tetragonal CeOs4B4 (#86) | r²SCAN | electric field gradient (EFG) V_zz at osmium nuclei: 17.8 ×10²¹ V/m² | EFG asymmetry parameter η at the Os site: 0.70 | magnitude of the Os quadrupole coupling constant: 371 MHz | highest ν_NQR(Os): 200 MHz | EFG asymmetry parameter η at the B site: 0.52
monoclinic Ba6AuP2I3 (#12) | r2SCAN+rVV10 | net spin moment: 0.00 μB per atom
TaOI2 (C2/m), Cl on O's site, in equilibrium with the phases into which the crystal would decompose | r2SCAN+rVV10 with HSE06 band edges (remark: further charges may be stable) | defect formation energy of the +1 charge state for E_F at the valence band edge: 0.84 eV
orthorhombic NiRh2Pt5 (#69) | r²SCAN | EFG asymmetry parameter η at the Rh site: 0.76
tetragonal La4Cu4O4Se3S (#99) | GW (G0W0@r2SCAN) | computed E_gap: 2.88 eV
tetragonal Cs2NaAuBr6 (#139) | r2SCAN+rVV10 | electric field gradient (EFG) V_zz at gold nuclei: -15.4 ×10²¹ V/m² | EFG asymmetry parameter η at the Au site: 0.00 | magnitude of the Au quadrupole coupling constant: 204 MHz | highest ν_NQR(Au): 102 MHz
rhombohedral lanthanum aluminate, complex of a missing Al atom and a H interstitial | HSE (remark: the host may rearrange around v_Al–H_i(+1); the host may rearrange around v_Al–H_i(0); a level of v_Al–H_i may be missing) | E(+/0) - E_VBM: 0.91 eV | E_CBM - E(+/0): 4.55 eV
SrIr4In2Ge4 (I-42m) | r²SCAN | magnitude of the Ir quadrupole coupling constant: 317 MHz | highest ν_NQR(Ir): 159 MHz
tetragonal ZrOTe (#129) | r2SCAN with spin–orbit coupling (remark: The undoped crystal's own electrons and holes change the coefficient by 10 μV/K or more up to 10¹⁸ per cm³ at 600 K and up to 10¹⁹ at 900 K, and the second set's often at heavier doping and lower temperature too. Those values hang on the gap, and on giving electrons and holes the same relaxation time. r2SCAN usually makes a gap too narrow. HSE06 gives these bands a gap of 1.04 eV) | intrinsic carrier conc. (T = 300 K): 2.1e+14 cm^-3
CaYCuSeS2 (Cmcm) | HSE06 with spin–orbit coupling | σ_aa/τ at zero doping and T = 900 K: 3.6e-05 ×10¹⁸ per Ω m s | b-axis electrical conductivity per relaxation time σ/τ of the undoped material at 900 K: 7.2e-06 ×10¹⁸ per Ω m s | σ_c/τ (undoped, 900 K): 1.7e-05 ×10¹⁸ per Ω m s
tetragonal Ti3Ge (#82), Ti 2p level, reference: titanium, in space group 194 | r²SCAN | BE shift: -0.16 eV | screening contribution to ΔE_B: 0.04 eV
Bi2Te2Se/SnS van der Waals heterostructure | r2SCAN+rVV10 with HSE06 band edges (remark: unreliable, as it has next to no gap; this method failed a lab check: barrier for holes) | valence band offset ΔE_v (positive if lower in Bi2Te2Se): 0.419 eV